Calculated properties

| crystal | space group | case | theory | result |
|---|---|---|---|---|
| Sr4SbAs | P4/mmm, no. 123 | - | DFT-LDA | density of states within about 0.2 eV of the Fermi energy 0.522 states/eV per atom |
| LiScCuAl | F-43m | - | DFT (PBEsol) | density of states within about 0.2 eV of the Fermi energy 0.122 states/eV per atom; arithmetic mean of the Voigt and Reuss shear moduli 67.92 GPa; Young's modulus (Voigt–Reuss–Hill average) 161.3 GPa; c11 150.2 GPa; c12 54.01 GPa; c44 85.57 GPa |
| CoCuW2P4 | P-3m1, no. 164 | - | DFT (PBEsol) | density of states within about 0.2 eV of the Fermi energy 0.422 states/eV per atom; arithmetic mean of the Voigt and Reuss shear moduli 102.0 GPa; Young's modulus (Voigt–Reuss–Hill average) 262.0 GPa; c11 322.1 GPa; c12 142.4 GPa; c13 141.2 GPa |
| EuGe2-type barium disilicide | - | under biaxial strain of -0.75% in the (0001) plane | r2SCAN meta-GGA | density of states within about 0.2 eV of the Fermi energy 0.280 states/eV per atom; Fermi velocity averaged over the Fermi surface 5.746 10⁵ m/s; direction-averaged Drude plasma frequency 3.386 eV; Drude plasma frequency for light polarized in the basal plane 3.586 eV; Drude ħω_p (c-axis component) 2.943 eV; orientationally averaged ρλ figure of merit 28.89 10⁻¹⁶ Ω m² |